We ran HSE06 + SOC on n-type conduction in pyrochlore Pt2In2O7 and found that its thermoelectric power at 300 K and a carrier density of 1e+20 cm⁻³ is -51 μV K⁻¹ and its thermoelectric power at 300 K and a carrier density of 1e+21 cm⁻³ is -83 μV K⁻¹.
When n-type conduction in barium hexafluoroantimonate (BaSb2F12) in P-1, no. 2 is calculated with HSE06 + SOC, the thermoelectric power at 300 K and a carrier density of 1e+21 cm⁻³ is -23 μV K⁻¹.
We ran r2SCAN with HSE06 band edges on Nb on Ag's site in AgNb3O8 in Ibam (in equilibrium with the phases into which the crystal would decompose) (remark: further charges may be stable) and found that its defect formation energy ΔHD,q (q = +4, EF = EV) is -3.61 eV and its defect formation energy ΔHD,q (q = +3, EF = EV) is -1.25 eV.
We ran r2SCAN + SOC on Ni14IrPt in Amm2, no. 38 and found that its local orbital moment on Ir for spin quantisation along the a axis is 0.059 μ_B, its local orbital moment on Pt for spin quantisation along the a axis is 0.049 μ_B, its local orbital moment on Ir for spin quantisation along the c axis is 0.066 μ_B and its local orbital moment on Pt for spin quantisation along the c axis is 0.066 μ_B.
When Ba3MoN4 in Pbca, no. 61 is calculated with r²SCAN, the electron polaron coupling constant α is 2.70, the electron-polaron binding energy Eb is 108 meV and the electron polaron effective mass is 1.9 m0.
We ran r2SCAN + SOC on BaLaCuS3 in Pnma, no. 62 (remark: The undoped crystal's own electrons and holes change the coefficient by 10 μV/K or more up to 10¹⁸ per cm³ at 900 K, and the second set's often at heavier doping and lower temperature too. Those values hang on the gap, and on giving electrons and holes the same relaxation time. r2SCAN usually makes a gap too narrow) and found that its intrinsic conductivity per unit relaxation time (σ/τ) at T = 600 K is 2.8e-05 ×10¹⁸ per Ω m s.
When NaBaMoN3 in C2/c, no. 15 is calculated with r2SCAN shifted to the HSE06 gap, the absorption coefficient at 589 nm from direct transitions is 3.2 per μm.
When 193Ir Mössbauer spectroscopy of RuIrCu in P4/nmm, no. 129 is calculated with r²SCAN, the quadrupole splitting ΔEQ of Ir is 1.09 mm/s, the EFG tensor eigenvalue Vzz for Ir is 7.05 ×10²¹ V/m² and the asymmetry parameter η of the Ir EFG tensor is 0.00.